First-principles data

- Al3BN2P2 [P-4m2], (001)-plane biaxial strain: +2.4%, cell clamped out of plane: HISS calculated smallest direct gap 1.753 eV, energy difference ΔE with respect to the unstrained lattice 16.78 meV/atom, average in-plane stress (tensile positive) 8.431 GPa
- MnCaS2O8 [C2/m]: r2SCAN+rVV10 calculated bandgap 3.53 eV